DFT results

Compound	Symmetry	Theory	Fe–Si nearest-neighbor distance [Å]	Fe–Al nearest-neighbor distance [Å]
AlFe$_{2}$Si	P4/mmm	r2SCAN	2.36	2.46